Calculated properties

gas-phase reaction Se(nPr)Cl → SeCl + nPr; a collision-limit estimate on CCSD(T)//PBE0-D3(BJ) (remark: not checked against measurements); log10 of an upper bound on the high-pressure rate constant in s⁻¹ (200 °C): -10.1; log10 of an upper bound on the high-pressure rate constant in s⁻¹ (300 °C): -5.1; log10 of an upper bound on the high-pressure rate constant in s⁻¹ (400 °C): -1.5
N dangling bond (backed by two Si) near the interface of Si3N4 on the polar faces of Al0.25Ga0.75N, 1.8 Å into the amorphous Si3N4 from interface 2, the N face, (000-1), of Al0.25Ga0.75N against Si3N4, total charge 0, reaction: among the atoms of N• + H2, a step that breaks N-H and N-H and forms N-Si, N-H and Si-H; HSE06 + transition-state theory with a kT/h prefactor (remark: one path at one site in one model; a more direct path may be much lower; the dangling bond's spin starts on another atom; more than one step, with one saddle converged; the products have a lower arrangement; not checked against measurements); log10 of the zero-point-corrected reverse rate per second (at 125 °C): 10.3; log10 of the zero-point-corrected reverse rate per second (at 400 °C): 11.6
a-Al2O3 slab with 7.2 surface OH per nm², reaction Mo(CO)6 → Mo(CO)5* + CO at a full inhibitor layer of aniline (bound by aniline + OH* → C6H6N* + H2O; 4.5 per nm²), less one molecule per cell,, supercell area of 1.11 nm²; ωB97M-V//r2SCAN+rVV10 (remark: not checked against measurements; one patch of a glass that a learned potential made; the slab has a lower form); reaction energy (from the separated reactants to the adsorbed products): 1.66 eV; reaction energy (from the separated reactants to the separated products): 1.85 eV
hydroxylated rutile SnO2(110) with 4.7 terminal OH and 4.7 bridging OH per nm², with HCl adsorbed, coverage 0.78 per nm², reacted: split into Cl (unbound) and H (on O), 1 Cl-H bond opened; rev-vdW-DF2//r2SCAN+rVV10 (remark: not checked against measurements; depends on the slab's thickness; other products may be lower); reactive adsorption energy from the gas (negative if exothermic): -0.65 eV
O vacancy with added NH near the a-Al2O3/a-InGaZnO4 interface, d_int = 6.4 Å (in a-InGaZnO4, from interface #1); TASK (remark: one site in one model; a metastable level in HSE06; the glass itself may hold the carrier; the same calculation in HSE06 missed its lab check); transition level above valence band of amorphous InGaZnO4 (+1/0): 0.51 eV
reaction IrCl(CO)3* + Si* → Ir(CO)3* + SiCl* on Si-terminated IrSi(011) (axes b < a < c); RPBE//rev-vdW-DF2; activation barrier from the separately adsorbed reactants: 0.82 eV
overlayer of NH3 on Si-terminated C49-TiSi2(021) (a < c < b setting), A = 1.36 nm²; r2SCAN+rVV10//rev-vdW-DF2 (remark: not checked against measurements; at best metastable in rev-vdW-DF2); mean adsorption energy per adsorbate (negative if bound) (5.2 per nm²): -0.42 eV
benzene adsorbed on hydroxylated anatase TiO2(001), with 4.7 terminal OH per nm², molecular adsorbate, areal density 0.78 nm⁻²; ωB97M-V//r2SCAN+rVV10 (remark: not checked against measurements; the real surface's reconstruction is left out); adsorption energy (negative if bound): -0.59 eV
the reaction Rh(cod)(Cp)* → Rh(Cp)* + cod* on Rh(111) precovered with 5.1 O per nm², 1.57 nm² cell, cod: 1,5-cyclooctadiene; r2SCAN+rVV10//rev-vdW-DF2 (remark: the same calculation in rev-vdW-DF2 missed its lab check on clean surfaces' barriers; DFT didn't follow the whole path; the slab's lower magnetic state isn't used; the clean surface's value is doubtful); energy of the transition state less that on the clean surface, both relative to the gas: -0.02 eV
amorphous InGaZnO4, O atom (bonded to 2 In, 1 Ga and 1 Zn; 3.85 Å from the defect) at interstitial H (charge -1; as H on metal; nearest metals In at 1.9 Å, Zn at 2.1 Å, Ga at 2.1 Å, Zn at 2.3 Å and In at 3.1 Å); r2SCAN (remark: such values missed their lab check; a learned potential made the glass; usually not the lowest form at this charge); quadrupole coupling C_Q of ¹⁷O: -3.29 MHz; field-gradient asymmetry η: 0.46
loss of one H atom from adsorbed CH4 to the Ru(0001) surface, leaving CH3* and H*, at a CH precoverage of 13.8 per nm², A = 1.02 nm²; harmonic transition-state theory on rev-vdW-DF2 (remark: this method missed its lab check on clean surfaces' barriers); log10 of the forward rate constant in s⁻¹ (200 °C): -7.9; log10 of the forward rate constant in s⁻¹ (300 °C): -4.8; log10 of the forward rate constant in s⁻¹ (400 °C): -2.6; log10 of the backward rate constant in s⁻¹ (300 °C, per site at unit coverages): 11.4; log10 of the reaction probability per collision from the gas (300 °C, if the layer doesn't block it): -16.6
N substituting for one Si atom in the top layer of the Co/Si-terminated CoSi(100) surface, N does not stay on-site when relaxed; RPBE on rescaled rev-vdW-DF2 geometries (remark: the same calculation in rev-vdW-DF2 missed its lab check on pure metals; the clean slab may be magnetic); substitution energy (N taken from gaseous NH3 minus 3/2 H2, Si returned to solid Si): 3.00 eV
near-interface H interstitial in Si4O5N2/Si(001), 0.4 Å on the Si side of interface 2, coordinated by 1 Si at charge +1 and by 1 Si at charge -1; HSE06 (remark: one site in one model; this method missed its lab check); transition level above valence band of amorphous Si4O5N2 (0/-1): 3.24 eV; transition level below conduction band of amorphous Si4O5N2 (0/-1): 2.76 eV
gas-phase dissociation CuMe⁻ → Cu⁻ + CH3; ωB97M-V//ωB97X-D3(BJ) (remark: not checked against measurements); dissociation energy at 0 K: 1.67 eV
a-InGaZnO (In:Ga:Zn = 4:2:3), O atom (bonded to 1 In, 1 Ga and 1 Zn; 3.11 Å from the defect) at an O vacancy (charge 0; the missing O was bonded to 2 In and 2 Ga; nearest metals Ga at 1.5 Å, Ga at 1.9 Å, In at 2.4 Å, In at 2.5 Å and Zn at 3.5 Å); LAK on r2SCAN geometries (remark: such values missed their lab check; a learned potential made the glass; it may ionize in a larger cell); quadrupole coupling C_Q of ¹⁷O: 3.73 MHz
AlMe2(OiPr) adsorbed on Si0.5Ge0.5(100), with OH on each dimer's Si and H on its Ge, on alternate sides of the row, coverage 0.82 per nm², reacted: AlC5H14O2 (with OH from the surface, on Si); HSE06-D3//r2SCAN+rVV10 (remark: not checked against measurements; one random arrangement of the alloy; counts from the monomer, though the vapour can be largely dimers; other products may be lower); reactive adsorption energy from the gas (negative if exothermic): -1.61 eV
wurtzite aluminum nitride (P63mc, hexagonal), In-on-Al substitution (InAl), neutral charge state, isotropic average; r2SCAN + T-matrix and Boltzmann transport (remark: this method missed its lab check); threshold defect concentration (lowering the lattice thermal conductivity at 300 K by 10%): 2.5e+18 cm⁻³; threshold defect concentration (lowering the lattice thermal conductivity at 300 K by 50%): 5.7e+19 cm⁻³
Cu (copper) (Fm-3m, cubic), substitutional-interstitial W-B pair (W on the Cu site), 108-site supercell, pair separation 2.28 Å, 3 common host neighbors, B coordinated by 6 Cu; r2SCAN (remark: not checked against measurements; the lone B has another site of nearly the same energy); binding energy (positive if they attract): 0.515 eV
HF-dosed hydroxylated m-ZrO2(-111), 4.5 bridging OH/nm² before dosing and 4.5 HF/nm² adsorbed, removal of one surface atom as H2O(g), cell area 1.33 nm²; HSE06//r2SCAN+rVV10 (remark: not checked against measurements; a rebuilt layer, which a real surface needn't reach; an upper bound); removal energy (at the easiest site found, with any ligands taken from the surface): 1.09 eV
ZrN (zirconium mononitride) (Fm-3m, cubic), F bound to the N vacancy; r2SCAN+rVV10 on rescaled r2SCAN geometries (remark: not checked against measurements); log10 of the vacancies per host atom needed to trap half of the F (100 °C): -40.7; log10 of the vacancies per host atom needed to trap half of the F (400 °C): -23.0; log10 of the vacancies per host atom needed to trap half of the F (800 °C): -14.8
gas-phase dissociative electron attachment e⁻ + ZnMe(hmds) → Zn(hmds)⁻ + CH3, hmds: bis(trimethylsilyl)amido; B2GP-PLYP-D3(BJ)//ωB97X-D3(BJ) (remark: not checked against measurements); thermochemical threshold energy at 0 K: 1.45 eV
the reactant complex of the gas-phase abstraction Pt(CH3)2(cod) + Cl → Pt(cyclo[CH2CH2CHCHCH2CHCHCH])(CH3)2 + HCl, doublet; cod: 1,5-cyclooctadiene; ωB97X-D3(BJ); entropy at 298 K and 1 bar relative to the separated reactants: -118.0 J/(mol K); Pt-Cl distance (additional bond between the two reactants): 2.46 Å; Pt-Cl Mayer bond order (additional bond between the two reactants): 0.77; total Hirshfeld charge on the first reactant's atoms: 0.32 e; net spin population on the first reactant's atoms: 0.71
a-InGaZnO (In:Ga:Zn = 1:1:4), In atom (neighbours O at 2.08, 2.14, 2.14, 2.15 and 2.21 Å; nearest metal Zn at 3.12 Å; 4.02 Å from the defect) at an O vacancy (charge +1; the missing O was bonded to 1 Ga and 3 Zn; nearest metals Ga at 1.7 Å, Zn at 1.7 Å, Zn at 2.2 Å, Zn at 2.6 Å and Zn at 2.9 Å); LAK on r2SCAN geometries (remark: not checked against measurements; a learned potential made the glass; the isotropic part lacks core polarization; this form is never the stable one in HSE06); isotropic ¹¹⁵In hyperfine coupling: -22.8 MHz; principal ¹¹⁵In hyperfine value (smallest in size): -22.3 MHz; principal ¹¹⁵In hyperfine value (middle in size): -22.7 MHz; principal ¹¹⁵In hyperfine value (largest in size): -23.3 MHz
rearranged form of α-cristobalite SiO2(101) with NH2, after replacing 1.2 NH2 per nm² by Cl, cell area 1.63 nm²; rev-vdW-DF2//r2SCAN+rVV10 (remark: the surface is metastable, as it has a lower form); shift of the vacuum level from the unmodified surface (against the potential deep in the slab): 0.65 eV
adlayer of MoCp on Si-terminated Mo3Si(110), A = 2.03 nm²; optB88-vdW//rev-vdW-DF2 (remark: not checked against measurements; lies above a mixture of thinner and denser layers in rev-vdW-DF2); mean formation energy per adsorbate (2.5 per nm², against Mo(s), CH4(g) and H2(g)): 4.50 eV
CH3-terminated Si(111) (one CH3 per surface Si atom), B atom (in BF2; bonded to 2 F, and to C of the surface) of reacted BF3 (split into CH3BF2 (with CH3 from the slab, with no bond to the surface) and F (on Si)), adsorbate coverage of 0.87 per nm²; HSE06 ΔSCF on r2SCAN+rVV10 geometries (remark: not checked against measurements; other products may be lower; less sure, as electrons probably drifted into a level that the hole pulls down); core-level B 1s binding-energy shift (relative to B bonded to 3 F in gaseous BF3): -4.71 eV
sp²-bonded a-BN with one extra In atom, defect charge +2, EF at mid-gap, mean over cells (lowest-energy site in each); r2SCAN (remark: not checked against measurements; the glass is a bond-switching model; the glass settled further in some cells; charge or spin leaves the guest in some cells); solution energy (against bulk In): 2.21 eV; solution energy (against a free In atom): -0.19 eV
reaction C2H5* → C2H4* + H* on Si-terminated ZrSi2(021) (axes c < a < b); rev-vdW-DF2 (remark: not checked against measurements); reaction energy (each species adsorbed separately): 0.27 eV
the gas-phase dissociative ionization e⁻ + InMe(nPr) → In(nPr)⁺ + CH3 + 2 e⁻; r2SCAN-D4//ωB97X-D3(BJ) (remark: not checked against measurements); thermochemical threshold energy at 0 K: 7.85 eV
reaction MoCp(NO)* → Mo(NO)* + (Cp)* on Mo(111); harmonic transition-state theory on RPBE//rev-vdW-DF2 (remark: a reactant or product has no intact minimum); log10 of the backward rate constant in s⁻¹ (300 °C, per site at unit coverages): 5.7
gas-phase dissociative ionization e⁻ + P(OEt)2 → P(OEt) + OEt⁺ (rearranged) + 2 e⁻; r2SCAN-D4//ωB97X-D3(BJ) (remark: not checked against measurements); thermochemical threshold energy at 0 K: 9.80 eV
YCo2Si2 (I4/mmm, tetragonal), cell and coordinates from the r²SCAN meta-GGA; PBEsol + Boltzmann transport with a constant mean free path (remark: the same calculation in r2SCAN missed its lab check; a component's sign depends on the scattering that is assumed); ordinary weak-field Hall coefficient at 295 K (negative if electron-like) (field along a): 2.89 ×10⁻¹⁰ m³/C; ordinary weak-field Hall coefficient at 295 K (negative if electron-like) (field along c): -2.57 ×10⁻¹⁰ m³/C; ordinary weak-field Hall coefficient at 295 K (negative if electron-like) (averaged over directions): 1.07 ×10⁻¹⁰ m³/C